When interstitial La at the perfect screw dislocation in Si (Fd-3m) (Burgers vector 1/2⟨110⟩, line along ⟨110⟩, core structure: glide set, reconstructed with a double period, one defect per 15.4 Å of line) is calculated with DFT (r2SCAN), the nearest-neighbor distance of La in bulk, q = +1 is 2.91 Å and the net charge on the lanthanum atom from Löwdin population analysis, for the bulk defect with total charge +1 is 0.60 e.